With HSE06, we obtain for Fe5Li (P4/mmm, No. 123) a frequency of the lowest Γ-point optical mode (negative values denote imaginary frequencies) of -42.35 cm^-1. Calculations on BaScSb (P4/nmm, No. 129) with PBEsol yield a frequency of the lowest Γ-point optical mode (negative values denote imaginary frequencies) of 55.21 cm^-1. With PBEsol, we obtain for CdHgZnS3 (Cm, No. 8) a frequency of the lowest Γ-point optical mode (negative values denote imaginary frequencies) of 35.72 cm^-1. Calculations on Ba2NH (P-3m1) with HSE06 yield a frequency of the lowest Γ-point optical mode (negative values denote imaginary frequencies) of 75.35 cm^-1. With r2SCAN, we obtain for MAX-phase Ta2GaC (under uniaxial strain of +2.4% in the [1-100] direction) a frequency of the lowest Γ-point optical mode (negative values denote imaginary frequencies) of 63.76 cm^-1. Calculations on ordered In0.5Ga0.25Al0.25P (P3m1, No. 156) (6 GPa) with r2SCAN yield a frequency of the lowest Γ-point optical mode (negative values denote imaginary frequencies) of 42.63 cm^-1. With r2SCAN, we obtain for IrPtCuAl (Pmmm) a frequency of the lowest Γ-point optical mode (negative values denote imaginary frequencies) of 78.68 cm^-1. Calculations on ordered Cs0.25Rb0.75Sr0.5Ca0.5As (Fmm2, No. 42) (1 GPa) with r2SCAN yield a frequency of the lowest Γ-point optical mode (negative values denote imaginary frequencies) of 34.13 cm^-1, an average ε_∞ of 5.315 and a n_avg (long-wavelength limit, mean over directions) of 2.305. With optPBE-vdW, we obtain for RbZnP (P4/nmm, No. 129) a frequency of the lowest Γ-point optical mode (negative values denote imaginary frequencies) of 37.48 cm^-1. Calculations on SnSeTe (C2/m, No. 12) with PET-OMat-S (machine-learned potential) (remark: doubtful: it relaxed to a cell whose proportions differ from the given one's by over 8%) yield a frequency of the lowest Γ-point optical mode (negative values denote imaginary frequencies) of 46.79 cm^-1. Calculations on W3S5Te (Cm) with GFN1-xTB (tight binding) (remark: doubtful: it relaxed to a cell whose proportions differ from the given one's by over 8%) yield a frequency of the lowest Γ-point optical mode (negative values denote imaginary frequencies) of 90.46 cm^-1. With r2SCAN, we obtain for HfZrNiSi3 (Amm2, No. 38) (keeping the HfTiNiSi3 lattice) a frequency of the lowest Γ-point optical mode (negative values denote imaginary frequencies) of 125.2 cm^-1. With PET-MAD-S 1.6 (machine-learned potential), we obtain for NiAuPb2 (P-3m1) (-3.6% biaxial strain in the (10-10) plane, other dimensions held) a frequency of the lowest Γ-point optical mode (negative values denote imaginary frequencies) of 82.83 cm^-1. Calculations on MnNiCu2 (I4/mmm, No. 139) (keeping the MnPtCu2 lattice) with SevenNet-0 (machine-learned potential) yield a frequency of the lowest Γ-point optical mode (negative values denote imaginary frequencies) of 102.1 cm^-1. With PBEsol, we obtain for Ga2Se2Te (I41md) (+1% uniaxial strain along [001], other dimensions held) a frequency of the lowest Γ-point optical mode (negative values denote imaginary frequencies) of 38.15 cm^-1, an average ε_∞ of 7.256, a n_avg (long-wavelength limit, mean over directions) of 2.694 and a Δn (n_e − n_o) of -0.118. With EAM (force field), we obtain for MgAuCu2 (I-4m2, No. 119) a frequency of the lowest Γ-point optical mode (negative values denote imaginary frequencies) of 87.78 cm^-1. With PET-MAD-S 1.6 (machine-learned potential), we obtain for RuCu2Al2 (P3m1, No. 156) a frequency of the lowest Γ-point optical mode (negative values denote imaginary frequencies) of 128.3 cm^-1. With SOGGA, we obtain for Zr2TiCu (P4/mmm, No. 123) a frequency of the lowest Γ-point optical mode (negative values denote imaginary frequencies) of 117.2 cm^-1. With PET-OMAD-S (machine-learned potential), we obtain for Cu3Ga2 (C2/m) a frequency of the lowest Γ-point optical mode (negative values denote imaginary frequencies) of 110.3 cm^-1. With PBEsol, we obtain for TiVCN (P4mm) a frequency of the lowest Γ-point optical mode (negative values denote imaginary frequencies) of 183.9 cm^-1. Calculations on Sr2Y2AgAuSe6 (Amm2, No. 38) with PBEsol yield a frequency of the lowest Γ-point optical mode (negative values denote imaginary frequencies) of 23.50 cm^-1. Calculations on GaAl2BSb4 (R3m) with PET-OMat-S (machine-learned potential) yield a frequency of the lowest Γ-point optical mode (negative values denote imaginary frequencies) of 40.52 cm^-1. With LDA, we obtain for ordered CdGe0.5Si0.5As2 (I-4, No. 82) (6 GPa) a frequency of the lowest Γ-point optical mode (negative values denote imaginary frequencies) of 29.89 cm^-1. With r2SCAN+D3(BJ), we obtain for Ca2OsO6 (P-3) a frequency of the lowest Γ-point optical mode (negative values denote imaginary frequencies) of 109.3 cm^-1, an average ε_∞ of 7.221 and a n_avg (long-wavelength limit, mean over directions) of 2.687. With PET-OMat-S+D3(BJ) (machine-learned potential), we obtain for HfSn4S6Se4 (P3m1, No. 156) ((0001) in-plane biaxial strain of +0.75%) a frequency of the lowest Γ-point optical mode (negative values denote imaginary frequencies) of 14.64 cm^-1. Calculations on chalcopyrite ZnGeN2 ((001) in-plane biaxial strain of +0.5%) with PBEsol yield a frequency of the lowest Γ-point optical mode (negative values denote imaginary frequencies) of 165.8 cm^-1. Calculations on LaYMn2Ru2P4 (C222, No. 21) with HSE06 yield a frequency of the lowest Γ-point optical mode (negative values denote imaginary frequencies) of 113.3 cm^-1. With HSE06, we obtain for YAu2Ge2 (I4/mmm, No. 139) (6 GPa) a frequency of the lowest Γ-point optical mode (negative values denote imaginary frequencies) of 47.52 cm^-1. Calculations on TiRh3 (Pm-3m) (+3% uniaxial strain along [001], other dimensions held) with PET-OMAD-S (machine-learned potential) yield a frequency of the lowest Γ-point optical mode (negative values denote imaginary frequencies) of 150.4 cm^-1. Calculations on ordered Ga0.5Al0.5N (P4/mmm, No. 123) with WC yield a frequency of the lowest Γ-point optical mode (negative values denote imaginary frequencies) of 233.0 cm^-1. Calculations on Na5CuSbAs (R3m, No. 160) with PBEsol yield a frequency of the lowest Γ-point optical mode (negative values denote imaginary frequencies) of 43.37 cm^-1. Calculations on ordered Cd0.4Hg0.4Zn0.2S (I-4m2, No. 119) ((001) in-plane biaxial strain of -1.5%) with r2SCAN yield a frequency of the lowest Γ-point optical mode (negative values denote imaginary frequencies) of 22.50 cm^-1.